WMo (R-3m) / PET-MAD-S 1.6 (machine-learned potential) / bulk modulus: 216 GPa
PbGe (F-43m) / DFT (PBE) / bulk modulus: 36 GPa
RuAl2 (I4/mmm) / MACE-MPA-0 (machine-learned potential) / bulk modulus: 175 GPa
Al3PAs2 (Cm) / GFN1-xTB (tight binding) / bulk modulus: 69 GPa
Be2Ta (Fd-3m), at 9 GPa / r2SCAN meta-GGA / bulk modulus: 204 GPa
GaBAsSb (R3m) / DFT (PBE) / bulk modulus: 74 GPa
Rh3PtNi2Al6 (P4mm) / PET-OMat-S (machine-learned potential) / bulk modulus: 177 GPa
rutile nickel(II) fluoride / PET-OMat-S (machine-learned potential) / bulk modulus: 109 GPa [observed: bulk modulus = 120.7 GPa (adiabatic)]
SnSi13 (R3) / PET-OMAD-S (machine-learned potential) / bulk modulus: 83 GPa
alpha-aluminum / DFT-LDA / bulk modulus: 84 GPa [observed: bulk modulus = 70 GPa (typical value)]
ordered Cd0.5Hg0.5Te (P4/mmm) / MACE-MPA-0 (machine-learned potential) / bulk modulus: 42 GPa
TaVCN (P4/mmm) / PET-OMat-S (machine-learned potential) / bulk modulus: 283 GPa
ZrW3N4 (C2/m) / PET-OMat-S (machine-learned potential) / bulk modulus: 293 GPa
Cd2GeSiO6 (R3) / MACE-MPA-0 (machine-learned potential) / bulk modulus: 152 GPa
fcc nickel / SevenNet-l3i5 (machine-learned potential) / bulk modulus: 216 GPa [observed: bulk modulus = 183 GPa (fcc, polycrystal)]
W2HfSi6 (C2/m) / PET-OMat-S (machine-learned potential) / bulk modulus: 172 GPa